Task: estimate the r²SCAN result for monoclinic C1 Cr1 Mn1 Si2 Y2 (Cm, no. 8).
Answer: local magnetic moment on Cr -1.85 μ_B and local magnetic moment on Mn 2.51 μ_B

Q: What does r²SCAN give for rhombohedral Cr3 Ni1 S6 (R3̄, no. 148)?
A: The local magnetic moment on Ni is -1.23 μ_B and the local magnetic moment on S is -0.15 μ_B.

Q: What does r²SCAN give for tetragonal Fe5 V4 W1 (P4/mmm, no. 123)?
A: The local magnetic moment on W is -0.07 μ_B.

Task: estimate the r²SCAN result for cubic Mn1 Nb1 Rh1 Ru1 (F4̄3m, no. 216).
Answer: local magnetic moment on Mn 3.98 μ_B, local magnetic moment on Ru 0.46 μ_B and local magnetic moment on Rh 0.46 μ_B

Task: estimate the r²SCAN result for Fe3Pd (P4/mmm).
Answer: local magnetic moment on Pd 0.41 μ_B

Task: estimate the r2SCAN+rVV10 result for monoclinic Cr1 Ge1 Te6 (C2/m, no. 12).
Answer: local magnetic moment on Cr 3.05 μ_B

Task: estimate the r²SCAN result for La8GaGe2 (C2/m).
Answer: local magnetic moment on Ge -0.04 μ_B

Q: What does r²SCAN give for trigonal C1 N1 Sc3 Sn1 (P3̄m1, no. 164)?
A: The local magnetic moment on C is 0.10 μ_B.

Q: What does r2SCAN+U give for Rb3CoO3 (P63/m)?
A: The local magnetic moment on Co is 2.65 μ_B and the local magnetic moment on O is 0.32 μ_B.

Task: estimate the r²SCAN result for tetragonal Ba1 Ca2 Co1 La1 (P4/mmm, no. 123).
Answer: local magnetic moment on Ba 0.10 μ_B

Q: What does r²SCAN give for Rb3GdF6 (C2)?
A: The local magnetic moment on Gd is 6.84 μ_B.

Task: estimate the r²SCAN result for cubic Ag1 C1 Sc3 (Pm3̄m, no. 221).
Answer: local magnetic moment on Sc 0.16 μ_B and local magnetic moment on Ag 0.15 μ_B

Task: estimate the r²SCAN result for cubic Ca1 F6 Fr2 Na1 (Fm3̄m, no. 225).
Answer: local magnetic moment on Fr 0.05 μ_B and local magnetic moment on F 0.15 μ_B

Task: estimate the r²SCAN result for orthorhombic Fe1 Ni2 Zn1 (Pmmm, no. 47).
Answer: local magnetic moment on Fe 3.07 μ_B, local magnetic moment on Ni 0.60 μ_B and local magnetic moment on Zn -0.03 μ_B

Q: What does r²SCAN give for tetragonal Al1 Sb2 Sc5 (I4/mcm, no. 140)?
A: The local magnetic moment on Al is -0.04 μ_B and the local magnetic moment on Sb is -0.05 μ_B.

Task: estimate the r2SCAN+rVV10 result for monoclinic Cs2 Se6 U2 Zr1 (C2/m, no. 12).
Answer: local magnetic moment on U 2.52 μ_B and local magnetic moment on Zr 0.24 μ_B

Q: What does r2SCAN+U give for monoclinic Cl9 Cs3 Pu2 Tl1 (C2/m, no. 12)?
A: The local magnetic moment on Pu is 5.07 μ_B.

Task: estimate the r2SCAN+rVV10 result for Bi6MnTe10 (R-3m).
Answer: local magnetic moment on Mn 4.49 μ_B

Q: What does r²SCAN give for tetragonal Mn1 Ni15 Sb4 (P4/mmm, no. 123)?
A: The local magnetic moment on Mn is 3.66 μ_B.

Q: What does r²SCAN give for cubic Ti₃Sb?
A: The local magnetic moment on Ti is 0.59 μ_B and the local magnetic moment on Sb is -0.05 μ_B.

Task: estimate the r2SCAN+U result for cubic Ba2 Ir1 Mn1 O6 (Fm3̄m, no. 225).
Answer: local magnetic moment on Mn 4.13 μ_B, local magnetic moment on Ir -1.06 μ_B and local magnetic moment on O -0.16 μ_B

Task: estimate the r²SCAN result for orthorhombic Co1 Ge2 La5 (Pbam, no. 55).
Answer: local magnetic moment on Co -0.23 μ_B

Q: What does r²SCAN give for EuRuB4 (Pbam)?
A: The local magnetic moment on Eu is 6.38 μ_B and the local magnetic moment on Ru is -0.20 μ_B.

Task: estimate the r²SCAN result for ScCrNi4 (F-43m).
Answer: local magnetic moment on Cr 3.52 μ_B and local magnetic moment on Ni 0.51 μ_B